{"compound": "L12 Al3Sc(111) / 1 atomic plane of rock-salt TiN(001) / L12 Al3Sc(111) junction", "system": "listed from the bottom up, matched at 3:10:3 surface cells, strained by up to 2.3%, close-packed rows parallel, the two leads aligned", "method": "LAK + Landauer transport", "remark": "the same calculation in r2SCAN missed its lab check on sharp joins of pure metals; an idealized interface", "area-normalized resistance [fΩ m²]": 1.78, "mean reflection coefficient for electrons [%]": 49.0, "Landauer–Büttiker conductance per unit area [×10¹⁵ S/m²]": 0.2761}
{"compound": "Σ11 (332)[1-10] symmetric tilt grain boundary in CsCl-type IrAl", "method": "LAK + Landauer transport", "remark": "the same calculation in r2SCAN missed its lab check on pure metals' clean boundaries; may not be converged", "area-normalized resistance [fΩ m²]": 16.4, "mean reflection coefficient for electrons [%]": 82.2, "Landauer–Büttiker conductance per unit area [×10¹⁵ S/m²]": 0.05019}
{"compound": "bcc Mo(110) / D023 Al3Zr(114) junction", "system": "listed from the bottom up, matched at 16:2 surface cells, strained by up to 1.9%, each crystal's close-packed rows turned from the last one's by 15°", "method": "r2SCAN + Landauer transport", "remark": "this method missed its lab check on sharp joins of pure metals; an idealized interface", "area-normalized resistance [fΩ m²]": 2.07, "electron reflection coefficient R (mean), bottom Mo side incidence [%]": 76.9, "average reflection probability of electrons arriving from the overlying Al3Zr [%]": 31.5, "Landauer–Büttiker conductance per unit area [×10¹⁵ S/m²]": 0.2617}
{"compound": "Σ9 (110) twist grain boundary in fcc Ir", "method": "PBEsol + Landauer transport", "remark": "the same calculation in r2SCAN missed its lab check", "area-normalized resistance [fΩ m²]": 0.539, "mean reflection coefficient for electrons [%]": 52.2, "Landauer–Büttiker conductance per unit area [×10¹⁵ S/m²]": 0.9700}
{"compound": "the Σ51 (1 1 10)[1-10] symmetric tilt grain boundary in bcc W", "method": "PBEsol + Landauer transport", "remark": "the same calculation in r2SCAN missed its lab check", "area-normalized resistance [fΩ m²]": 0.901, "mean reflection coefficient for electrons [%]": 46.5, "Landauer–Büttiker conductance per unit area [×10¹⁵ S/m²]": 0.5160}
{"compound": "N at the asymmetric 52.2° grain boundary (3 -4 0)/(2 -11 10) (Σ75) in CsCl-type NiAl", "system": "lowest arrangement found, 3.25 solute atoms per nm²", "method": "r2SCAN + Landauer transport", "remark": "this method missed its lab check on pure metals' clean boundaries; may depend on the cell's size; may not be converged", "area-normalized resistance [fΩ m²]": 1.00, "average reflection probability R for electrons incident from the (3 -4 0) grain [%]": 50.6, "average reflection probability R for electrons incident from the (2 -11 10) grain [%]": 51.1, "Landauer–Büttiker conductance per unit area [×10¹⁵ S/m²]": 0.5065}
{"compound": "Σ27 (115)[1-10] symmetric tilt grain boundary in fluorite CoSi2", "method": "LAK + Landauer transport", "remark": "the same calculation in r2SCAN missed its lab check on pure metals' clean boundaries", "area-normalized resistance [fΩ m²]": 1.35, "mean reflection coefficient for electrons [%]": 51.5, "Landauer–Büttiker conductance per unit area [×10¹⁵ S/m²]": 0.3819}
{"compound": "hcp Hf (11-24)[1-100] symmetric tilt boundary", "method": "r2SCAN + Landauer transport", "remark": "this method missed its lab check; may include another fault beside the boundary; a lower structure may exist; may depend on the cell's size; the boundary is a wide layer", "area-normalized resistance [fΩ m²]": 3.49, "mean reflection coefficient for electrons [%]": 66.0, "Landauer–Büttiker conductance per unit area [×10¹⁵ S/m²]": 0.1893}
{"compound": "the Σ25 (534)[11-2] symmetric tilt grain boundary in fcc Rh", "method": "PBEsol + Landauer transport", "remark": "the same calculation in r2SCAN missed its lab check", "area-normalized resistance [fΩ m²]": 0.391, "mean reflection coefficient for electrons [%]": 46.6, "Landauer–Büttiker conductance per unit area [×10¹⁵ S/m²]": 1.193}
{"compound": "CsCl-type NiAl(110) / one sheet of h-BN / CsCl-type NiAl(110) junction", "system": "listed from the bottom up, matched at 9:20:9 surface cells, strained by up to 1.6%, each crystal's close-packed rows turned from the last one's by 14° then 14°, taking the sheet's zigzag rows", "method": "LAK + Landauer transport", "remark": "the same calculation in r2SCAN missed its lab check on sharp joins of pure metals; an idealized interface; a lower structure may exist", "area-normalized resistance [fΩ m²]": 35.4, "mean reflection coefficient for electrons [%]": 97.3, "Landauer–Büttiker conductance per unit area [×10¹⁵ S/m²]": 0.02747}
{"compound": "Σ17 (410)[001] symmetric tilt grain boundary in rock-salt TiC", "method": "LAK + Landauer transport", "remark": "the same calculation in r2SCAN missed its lab check on pure metals' clean boundaries", "area-normalized resistance [fΩ m²]": 14.3, "mean reflection coefficient for electrons [%]": 81.9, "Landauer–Büttiker conductance per unit area [×10¹⁵ S/m²]": 0.05715}
{"compound": "bcc W(110) / 4 atomic planes of W2N (fcc metal with ordered N in half of its octahedral holes)(001) / bcc W(110) junction", "system": "listed from the bottom up, matched at 8:3:8 surface cells, strained by up to 3%, each crystal's close-packed rows turned from the last one's by 8° then 8°", "method": "r2SCAN + Landauer transport", "remark": "this method missed its lab check on sharp joins of pure metals; an idealized interface; a layer is distorted or partly rebuilt; a lower structure may exist", "area-normalized resistance [fΩ m²]": 2.64, "mean reflection coefficient for electrons [%]": 68.5, "Landauer–Büttiker conductance per unit area [×10¹⁵ S/m²]": 0.2595}
{"compound": "the bcc Mo(110) / about 10 Å of melt-quenched TaN / bcc Mo(110) junction", "system": "the lowest in energy of 3 small samples, listed from the bottom up, close-packed rows parallel", "method": "LAK + Landauer transport", "remark": "the same calculation in r2SCAN missed its lab check on sharp joins of pure metals; a learned potential made the glass", "area-normalized resistance [fΩ m²]": 4.69, "mean reflection coefficient for electrons [%]": 84.0, "Landauer–Büttiker conductance per unit area [×10¹⁵ S/m²]": 0.1789}
{"compound": "(31-42) twin interface in hcp Ti", "method": "r2SCAN + Landauer transport", "remark": "this method missed its lab check; may depend on the cell's size", "area-normalized resistance [fΩ m²]": 3.09, "mean reflection coefficient for electrons [%]": 65.2, "Landauer–Büttiker conductance per unit area [×10¹⁵ S/m²]": 0.2108}
{"compound": "the superlattice intrinsic stacking fault on (1 1 1) with displacement vector 1/3[-1 -1 2] in L12 Al3Li", "method": "PBEsol + Landauer transport", "remark": "the same calculation in r2SCAN missed its lab check on pure metals' clean boundaries", "area-normalized resistance [fΩ m²]": 0.330, "mean reflection coefficient for electrons [%]": 23.3, "Landauer–Büttiker conductance per unit area [×10¹⁵ S/m²]": 0.7054}
{"compound": "Cu substituting for Al at the asymmetric 31° grain boundary (-5 -3 4)/(-3 2 1) in θ-CuAl2", "system": "lowest arrangement found, 1.81 antisite atoms per nm²", "method": "r2SCAN + Landauer transport", "remark": "this method missed its lab check on pure metals' clean boundaries", "area-normalized resistance [fΩ m²]": 1.05, "average reflection probability R for electrons incident from the (-5 -3 4) grain [%]": 50.5, "average reflection probability R for electrons incident from the (-3 2 1) grain [%]": 49.0, "Landauer–Büttiker conductance per unit area [×10¹⁵ S/m²]": 0.4757}